At the r2SCAN-L level, Al2LaPtZn (I4mm, No. 107) (in the unit cell of SrPtZnAl2) shows a density of states within about 0.2 eV of the Fermi energy of 0.572 states/eV per atom.
At the HSE level, Pt3Rh (Pm-3m, No. 221) (in the unit cell of Mn3Rh) shows a density of states within about 0.2 eV of the Fermi energy of 0.914 states/eV per atom and an average Fermi velocity of 5.863 10⁵ m/s.
At the LAK level, ZrMoW4 (F-43m) shows a density of states within about 0.2 eV of the Fermi energy of 0.880 states/eV per atom.
At the r2SCAN+SOC level, NiF3 (Pm-3m) (on the lattice of TiF3) (remark: doubtful) shows a density of states within about 0.2 eV of the Fermi energy of 1.181 states/eV per atom and a highest spin moment of any atom of 1.394 Bohr magnetons.
According to HSE, GaNiPtSc (P-6m2, No. 187) has a density of states within about 0.2 eV of the Fermi energy of 0.514 states/eV per atom.
At the HSE12s level, PtF3 (R-3c) (remark: doubtful: it relaxed to a cell whose proportions differ from the given one's by over 8%) shows a density of states within about 0.2 eV of the Fermi energy of 0.292 states/eV per atom.
According to vdW-DF2, NbSn2 (I4/mcm, No. 140) has a density of states within about 0.2 eV of the Fermi energy of 0.748 states/eV per atom.
According to SCAN, AgLaSn (I4/mmm, No. 139) (remark: doubtful: the average over energy may be far from the value at the Fermi level itself, and can even change the other way) has a density of states within about 0.2 eV of the Fermi energy of 0.972 states/eV per atom.
At the HSE level, Ag2Pd (P-3m1, No. 164) (in the unit cell of PdZn2) shows a density of states within about 0.2 eV of the Fermi energy of 0.231 states/eV per atom and an average Fermi velocity of 12.22 10⁵ m/s.
According to r2SCAN+D3(BJ)+SOC, 2H-vanadium disulfide has a density of states within about 0.2 eV of the Fermi energy of 0.165 states/eV per atom, a highest spin moment of any atom of 0.997 Bohr magnetons and a maximum absolute local orbital moment of 0.007 Bohr magnetons.
At the HSE12 level, AlAuV (P6_3/mmc, No. 194) (remark: not the ground state) shows a density of states within about 0.2 eV of the Fermi energy of 0.222 states/eV per atom, a spin polarisation in the vicinity of the Fermi level of 10.69 %, a Hill shear modulus of 64.73 GPa, a Hill Young's modulus E_H of 165.2 GPa, an elastic stiffness coefficient c11 of 265.0 GPa and an elastic stiffness coefficient c12 of 100.4 GPa.
According to DFT-LDA, CoSrZn6 (P4/mmm, No. 123) has a density of states within about 0.2 eV of the Fermi energy of 0.685 states/eV per atom and a highest spin moment of any atom of 0.001 Bohr magnetons.
At the r²SCAN level, AgCdFSe (P4/nmm, No. 129) shows a density of states within about 0.2 eV of the Fermi energy of 0.115 states/eV per atom.
At the AM05 level, Cr4Nb2W3 (P-3m1, No. 164) (remark: doubtful) shows a density of states within about 0.2 eV of the Fermi energy of 0.445 states/eV per atom.
At the OFR2 level, Mg3YZn4 (P4/mmm, No. 123) shows a density of states within about 0.2 eV of the Fermi energy of 0.412 states/eV per atom.
According to HSE, Ge4TaV (C2/m, No. 12) (pressure: 10 GPa) has a density of states within about 0.2 eV of the Fermi energy of 0.264 states/eV per atom.
According to SOGGA11, Nb2Si2Ti (P4/mbm, No. 127) has a density of states within about 0.2 eV of the Fermi energy of 0.293 states/eV per atom.
At the optB88-vdW level, Y2NiP (Amm2) shows a density of states within about 0.2 eV of the Fermi energy of 0.844 states/eV per atom, an average Fermi velocity of 2.269 10⁵ m/s, an orientationally averaged unscreened plasma frequency of 2.724 eV and an orientationally averaged ρλ figure of merit of 20.29 10⁻¹⁶ Ω m².
According to optB88-vdW, In3Pd2 (P-3m1, No. 164) (uniaxial strain ∥ [0001]: -1.2%) has a density of states within about 0.2 eV of the Fermi energy of 0.328 states/eV per atom, a strain energy E_s of 1.003 meV per atom and a uniaxial stress (+ tensile, − compressive) of -1.290 GPa.
According to optB88-vdW, MoNbZr (I4mm, No. 107) has a density of states within about 0.2 eV of the Fermi energy of 1.189 states/eV per atom and an average Fermi velocity of 3.278 10⁵ m/s.
At the vdW-DF-cx level, Si7Sn3 (I-4m2, No. 119) (remark: doubtful: the average over energy may be far from the value at the Fermi level itself, and can even change the other way) shows a density of states within about 0.2 eV of the Fermi energy of 0.132 states/eV per atom.
According to r²SCAN, AlCMoTa (P6_3mc, No. 186) has a density of states within about 0.2 eV of the Fermi energy of 0.392 states/eV per atom.
According to r²SCAN, Ga4Sr (I4/mmm, No. 139) has a density of states within about 0.2 eV of the Fermi energy of 0.189 states/eV per atom.
At the GGA-PBEsol level, AlLa2Si2 (Immm, No. 71) shows a density of states within about 0.2 eV of the Fermi energy of 0.774 states/eV per atom, a Hill shear modulus of 48.29 GPa, a Hill Young's modulus E_H of 119.5 GPa, an orientationally averaged unscreened plasma frequency of 3.608 eV, an orientationally averaged ρλ figure of merit of 15.40 10⁻¹⁶ Ω m² and a ν_H of 0.238.